Calculated properties

## adsorbed Zn3 cluster on the basal plane of monolayer 1T-PtSe<sub>2</sub>, without surface reaction
r2SCAN+rVV10 results
remark: this method missed its lab check
E(heaped or upright) − E(flat-lying): 0.00 eV

## Fe_5 supported on non-terminated Si(100) with a p(2×2) buckled-dimer structure, without surface reaction
DFT-PBEsol results
remark: the same calculation in r2SCAN+rVV10 missed its lab check; an atom lies within the surface; rests on an intact structure that is metastable against reacting with the surface; the flat form isn't level
E(heaped or upright) − E(flat-lying): 0.96 eV

## a 5-atom Sn cluster on bare β-Si3N4(0001), unreacted with the surface
rev-vdW-DF2 results
remark: the same calculation in r2SCAN+rVV10 missed its lab check; the surface is metastable, as it has a lower form
E(heaped or upright) − E(flat-lying): 1.51 eV

## adsorbed copper cluster of 6 atoms on clean InP(110), without surface reaction
DFT-PBEsol results
remark: the same calculation in r2SCAN+rVV10 missed its lab check; may include a change of the surface itself; an atom lies within the surface; the two forms lie at unlike depths, so it's no preference of shape; rests on an intact structure that is metastable against reacting with the surface; the flat form isn't level
E(heaped or upright) − E(flat-lying): 0.47 eV

## a 2-atom Re cluster on α-cristobalite SiO2(101) with 4.9 single silanols per nm², unreacted with the surface
r2SCAN+rVV10 results
remark: this method missed its lab check; rests on an intact structure that is metastable against reacting with the surface
E(heaped or upright) − E(flat-lying): -0.22 eV